DFT results

GGA-PBE run on rhombohedral GeSi5C5Sn (space group R3), biaxially strained by -1% in the (0001) plane finished: lowest q = 0 optical phonon frequency ν_opt (minus sign if imaginary) = 140.9 cm⁻¹, average high-frequency dielectric constant = 9.323, static refractive index n(0) averaged over directions = 3.053, refractive index difference ne − no = 0.063